{"formula": "ordered NiGe0.5Si0.5", "case": "(100) film, t ≈ 9 Å, outermost Ge atoms replaced with Pd", "xc": "PBE+rVV10L", "mean density of states in a window of roughly ±0.2 eV centred on EF [states/eV per atom]": 0.500}
{"formula": "NiAs-type CrSb", "sg": "P63/mmc", "xc": "PBEsol", "mean density of states in a window of roughly ±0.2 eV centred on EF [states/eV per atom]": 0.583, "average electron speed at the Fermi level [10⁵ m/s]": 4.524, "spin polarisation near the Fermi level [%]": 24.20, "largest single-site spin moment (m_max) [Bohr magnetons]": 2.638, "measured": "ordered moment 2.7 μB (hexagonal, for Cr, neutron diffraction)"}
{"formula": "Ag2CuAl2", "sg": "Immm", "case": "(001) slab, 6.8 Å thick film", "xc": "PBE", "remark": "doubtful", "mean density of states in a window of roughly ±0.2 eV centred on EF [states/eV per atom]": 0.558}
{"formula": "NbMoSe4", "sg": "Cm", "case": "sheet, 3L", "xc": "PBE", "mean density of states in a window of roughly ±0.2 eV centred on EF [states/eV per atom]": 0.594}
{"formula": "alpha-WSi2", "case": "(001) slab, 7.8 Å thick film", "xc": "PBE", "mean density of states in a window of roughly ±0.2 eV centred on EF [states/eV per atom]": 0.620}
{"formula": "orthorhombic MoGe2", "case": "(100) slab, 12.6 Å thick film", "xc": "PBEsol", "mean density of states in a window of roughly ±0.2 eV centred on EF [states/eV per atom]": 0.485}
{"formula": "CoNiGeSi", "sg": "P4mm", "xc": "optB88-vdW", "remark": "doubtful", "mean density of states in a window of roughly ±0.2 eV centred on EF [states/eV per atom]": 0.459}
{"formula": "Ni3Fe", "case": "(111) film, ~8 Å thick", "xc": "PBEsol", "mean density of states in a window of roughly ±0.2 eV centred on EF [states/eV per atom]": 0.832, "largest single-site spin moment (m_max) [Bohr magnetons]": 2.888}
{"formula": "RuFeCoSi", "sg": "F-43m", "xc": "LDA", "mean density of states in a window of roughly ±0.2 eV centred on EF [states/eV per atom]": 0.701, "average electron speed at the Fermi level [10⁵ m/s]": 2.439, "spin polarisation near the Fermi level [%]": -46.68, "polycrystalline shear modulus in the Voigt-Reuss-Hill approximation [GPa]": 103.1, "E_VRH [GPa]": 274.2, "elastic stiffness constant C11 [GPa]": 370.2}
{"formula": "W2Ag", "sg": "P-3m1", "case": "(11-20) slab, 4.6 Å thick film", "xc": "r2SCAN", "mean density of states in a window of roughly ±0.2 eV centred on EF [states/eV per atom]": 0.897}
{"formula": "B35 FeGe", "case": "(10-10) slab, 11.3 Å thick film", "xc": "PBEsol", "mean density of states in a window of roughly ±0.2 eV centred on EF [states/eV per atom]": 0.896, "spin polarisation near the Fermi level [%]": -31.18, "largest single-site spin moment (m_max) [Bohr magnetons]": 1.676}
{"formula": "AgInBi", "sg": "Imm2", "case": "(010) slab, 10.6 Å thick film", "xc": "PBEsol", "mean density of states in a window of roughly ±0.2 eV centred on EF [states/eV per atom]": 0.562}
{"formula": "CrFeRh2", "sg": "Pmmm", "xc": "PBEsol", "remark": "doubtful", "mean density of states in a window of roughly ±0.2 eV centred on EF [states/eV per atom]": 0.895, "average electron speed at the Fermi level [10⁵ m/s]": 3.504, "spin polarisation near the Fermi level [%]": -2.43, "largest single-site spin moment (m_max) [Bohr magnetons]": 2.555}
{"formula": "ordered Hf0.5Ti0.5N", "sg": "P4/mmm", "case": "(110) slab, 8.8 Å thick film", "xc": "r2SCAN+rVV10", "mean density of states in a window of roughly ±0.2 eV centred on EF [states/eV per atom]": 0.457}
{"formula": "FeS", "sg": "P4/nmm", "case": "sheet, 2L", "xc": "LDA", "remark": "doubtful", "mean density of states in a window of roughly ±0.2 eV centred on EF [states/eV per atom]": 0.526}
{"formula": "marcasite LiO2", "case": "(001) slab, 3.9 Å thick film", "xc": "PBEsol", "mean density of states in a window of roughly ±0.2 eV centred on EF [states/eV per atom]": 0.579}
{"formula": "L10 NiFe", "sg": "P4/mmm", "case": "(101) surface, 8.2 Å film", "xc": "LDA", "mean density of states in a window of roughly ±0.2 eV centred on EF [states/eV per atom]": 0.960, "spin polarisation near the Fermi level [%]": -64.14, "largest single-site spin moment (m_max) [Bohr magnetons]": 2.794}
{"formula": "ordered Hf0.25Zr0.75", "sg": "P63/mmc", "case": "(0001) slab, 5.1 Å thick film", "xc": "PBEsol", "mean density of states in a window of roughly ±0.2 eV centred on EF [states/eV per atom]": 1.630}
{"formula": "L12 Fe3Pd", "case": "(111) slab, 8.6 Å thick film", "xc": "WC", "mean density of states in a window of roughly ±0.2 eV centred on EF [states/eV per atom]": 1.220, "spin polarisation near the Fermi level [%]": -77.38, "largest single-site spin moment (m_max) [Bohr magnetons]": 2.873}
{"formula": "marcasite-type NiSb2", "xc": "PBEsol", "mean density of states in a window of roughly ±0.2 eV centred on EF [states/eV per atom]": 0.433}
{"formula": "CoFe", "case": "(110) film, t ≈ 10 Å, outermost Fe atoms replaced with Al", "xc": "PBEsol", "mean density of states in a window of roughly ±0.2 eV centred on EF [states/eV per atom]": 0.579, "spin polarisation near the Fermi level [%]": -27.51, "largest single-site spin moment (m_max) [Bohr magnetons]": 2.733}
{"formula": "PdNiSeTe", "sg": "P3m1", "case": "(11-20) slab, 4.0 Å thick film", "xc": "PBE", "mean density of states in a window of roughly ±0.2 eV centred on EF [states/eV per atom]": 1.127}
{"formula": "KHg2", "sg": "Imma", "case": "(110) slab, 10.8 Å thick film", "xc": "r2SCAN", "remark": "doubtful", "mean density of states in a window of roughly ±0.2 eV centred on EF [states/eV per atom]": 0.476}
{"formula": "epsilon-Ag3Sn", "sg": "Pmmn", "case": "(100) slab, 12.2 Å thick film", "xc": "RPBE", "mean density of states in a window of roughly ±0.2 eV centred on EF [states/eV per atom]": 0.275}
{"formula": "TaMoN2", "sg": "P-3m1", "case": "(10-10) slab, 5.0 Å thick film", "xc": "PBE", "remark": "doubtful", "mean density of states in a window of roughly ±0.2 eV centred on EF [states/eV per atom]": 0.370}
{"formula": "HfZr2N3", "sg": "P-3m1", "case": "(10-10) slab, 5.6 Å thick film", "xc": "vdW-DF2", "mean density of states in a window of roughly ±0.2 eV centred on EF [states/eV per atom]": 0.525}
{"formula": "ordered W0.4Mo0.6", "sg": "C2/m", "xc": "PBE", "mean density of states in a window of roughly ±0.2 eV centred on EF [states/eV per atom]": 0.541}
{"formula": "Ti2GaAl", "sg": "Pmmm", "case": "(110) surface, 6.9 Å film", "xc": "PBEsol+SOC", "mean density of states in a window of roughly ±0.2 eV centred on EF [states/eV per atom]": 1.145}
{"formula": "Ba2Sb", "sg": "I4/mmm", "case": "(100) slab, 7.9 Å thick film", "xc": "PBE", "mean density of states in a window of roughly ±0.2 eV centred on EF [states/eV per atom]": 0.812}
{"formula": "C40 TaSi2", "sg": "P6422", "case": "(0001) surface, 10.9 Å film", "xc": "PBEsol", "mean density of states in a window of roughly ±0.2 eV centred on EF [states/eV per atom]": 0.711}
{"formula": "HfSeTe", "sg": "P3m1", "case": "sheet, 3 layers", "xc": "LDA", "mean density of states in a window of roughly ±0.2 eV centred on EF [states/eV per atom]": 0.210}
{"formula": "L10 PdZn", "sg": "P4/mmm", "xc": "LDA", "mean density of states in a window of roughly ±0.2 eV centred on EF [states/eV per atom]": 0.225, "average electron speed at the Fermi level [10⁵ m/s]": 10.50}